Computed values

With HSE06 + spin-orbit coupling, we obtain for In0.4375Ga0.5625As/Al0.5625Ga0.4375As0.6875Sb0.3125 grown on In0.25Al0.75As(001) a conduction band offset (Al0.5625Ga0.4375As0.6875Sb0.3125 relative to In0.4375Ga0.5625As) of 0.872 eV, a valence band offset (In0.4375Ga0.5625As relative to Al0.5625Ga0.4375As0.6875Sb0.3125) of -0.0461 eV, a theoretical energy gap of In0.4375Ga0.5625As of 0.743 eV and a theoretical energy gap of Al0.5625Ga0.4375As0.6875Sb0.3125 of 1.57 eV. With HSE06 + spin-orbit coupling, we obtain for InAs0.375P0.625/CdS0.6875Se0.3125 on CdS0.6875Se0.3125(110) (remark: this method failed a lab check: barrier for electrons) a conduction band offset (CdS0.6875Se0.3125 relative to InAs0.375P0.625) of -0.0307 eV. With HSE06 + spin-orbit coupling, we obtain for In0.375Ga0.625As0.3125P0.6875/In0.125Al0.875P grown on GaAs(001) a conduction band offset (In0.125Al0.875P relative to In0.375Ga0.625As0.3125P0.6875) of -0.227 eV, a valence band offset (In0.375Ga0.625As0.3125P0.6875 relative to In0.125Al0.875P) of 0.565 eV, a theoretical energy gap of In0.375Ga0.625As0.3125P0.6875 of 1.61 eV and a theoretical energy gap of In0.125Al0.875P of 1.95 eV. With HSE06 + spin-orbit coupling, we obtain for Si0.09375Ge0.90625/Si grown on Si0.75Ge0.25(110) a conduction band offset (Si relative to Si0.09375Ge0.90625) of -0.317 eV, a valence band offset (Si0.09375Ge0.90625 relative to Si) of 0.856 eV, a theoretical energy gap of Si0.09375Ge0.90625 of 0.513 eV and a theoretical energy gap of Si of 1.05 eV. Calculations on In0.125Al0.3125Ga0.5625N/AlN grown on GaN(0001) with HSE06 + spin-orbit coupling yield a conduction band offset (AlN relative to In0.125Al0.3125Ga0.5625N) of 1.37 eV, a theoretical energy gap of In0.125Al0.3125Ga0.5625N of 3.24 eV and a theoretical energy gap of AlN of 5.08 eV. With HSE06 + spin-orbit coupling, we obtain for In0.875Ga0.125As/AlAs0.8125Sb0.1875 on In0.625Al0.375As(001) a conduction band offset (AlAs0.8125Sb0.1875 relative to In0.875Ga0.125As) of 0.816 eV, a valence band offset (In0.875Ga0.125As relative to AlAs0.8125Sb0.1875) of 0.254 eV, a theoretical energy gap of In0.875Ga0.125As of 0.362 eV and a theoretical energy gap of AlAs0.8125Sb0.1875 of 1.43 eV. With HSE06 + spin-orbit coupling, we obtain for In0.125Al0.6875Ga0.1875N/Al0.8125Ga0.1875N grown on GaN(0001) a conduction band offset (Al0.8125Ga0.1875N relative to In0.125Al0.6875Ga0.1875N) of 0.693 eV and a theoretical energy gap of Al0.8125Ga0.1875N of 4.67 eV. With HSE06 + spin-orbit coupling, we obtain for InP/MgSe grown on InP(110) (remark: this method failed a lab check: barrier for electrons) a conduction band offset (MgSe relative to InP) of 0.751 eV. Calculations on In0.375Ga0.625N/In0.375Al0.625N grown on In0.375Ga0.625N(0001) with HSE06 + spin-orbit coupling yield a conduction band offset (In0.375Al0.625N relative to In0.375Ga0.625N) of 0.579 eV, a theoretical energy gap of In0.375Ga0.625N of 1.87 eV and a theoretical energy gap of In0.375Al0.625N of 2.79 eV. Calculations on InAs/Al0.5625Ga0.4375As0.4375Sb0.5625 grown on GaSb(001) with HSE06 + spin-orbit coupling yield a conduction band offset (Al0.5625Ga0.4375As0.4375Sb0.5625 relative to InAs) of 1.03 eV, a valence band offset (InAs relative to Al0.5625Ga0.4375As0.4375Sb0.5625) of -0.240 eV, a theoretical energy gap of InAs of 0.263 eV and a theoretical energy gap of Al0.5625Ga0.4375As0.4375Sb0.5625 of 1.06 eV. Calculations on GaP0.375Sb0.625/AlP on GaAs(001) with HSE06 + spin-orbit coupling yield a conduction band offset (AlP relative to GaP0.375Sb0.625) of -0.606 eV, a valence band offset (GaP0.375Sb0.625 relative to AlP) of 1.57 eV, a theoretical energy gap of GaP0.375Sb0.625 of 0.919 eV and a theoretical energy gap of AlP of 1.89 eV. Calculations on β-Al0.25Ga1.75O3/β-Al1.25In0.25Ga0.5O3 grown on β-AlIn0.5Ga0.5O3(001) with a dielectric-dependent hybrid + spin-orbit coupling yield a conduction band offset (β-Al1.25In0.25Ga0.5O3 relative to β-Al0.25Ga1.75O3) of 0.472 eV, a theoretical energy gap of β-Al0.25Ga1.75O3 of 5.05 eV and a theoretical energy gap of β-Al1.25In0.25Ga0.5O3 of 5.82 eV.